molybdenum monoboride (space group I4₁/amd) by rev-vdW-DF2 => relative energy of a competing Cmcm phase (this structure = 0) 0.011 eV atom⁻¹
the gas-phase reaction Ga(NEtMe)3 + HF → GaF(NEtMe)2 + HNEtMe by transition-state theory on r2SCAN-D4//PBE0-D3(BJ) (remark: not checked against measurements; the reactants first form a complex; the barrier from the reactants' complex may be much higher) => log10 of the rate per molecule in s⁻¹ at a co-reactant partial pressure of 100 Pa and 400 °C 6.5